DFT results

| Formula | Symmetry | Functional | Result |
|---|---|---|---|
| Hg3CdIn3Ga3Sn4P14 | C2 | r2SCAN+rVV10 | calculated lowest direct bandgap 0.78 eV |
| InPb5Cs6Br18 (012) | P-1, triclinic | r2SCAN+rVV10 | specific surface energy 0.2 J m-2 |